rev-vdW-DF2 run on Si(001)-2×1 surface without adsorbates, band of the bend of GeH bonded to three Si (2 modes per cell) at the reacting site after the step AsH3(g) → AsH2* + H* (at neighbouring atoms of two dimers in one row (bare Si and bare Ge)), cell covering 2.4 square nanometres (remark: not checked against measurements; the product may have lower forms) finished: IR intensity per cell with the field normal to the surface = 0.0 km/mol
DFT (PBEsol) run on hydroxylated α-cristobalite SiO2(101) (single silanols, 4.9 OH/nm²), band of the umbrella of CH3 bonded to N (mixed with the antisymmetric deformation of CH3 bonded to Si; 2 modes per cell) at the reacting site after the step O-H* + SiMe2(NMe2)2 → O-SiMe2(NMe2)* + HNMe2, cell covering 1.6 square nanometres (remark: not checked against measurements; the product may have lower forms; rough, from few k-points) finished: IR band intensity per simulation cell (sum over both field directions parallel to the surface) = 11 km/mol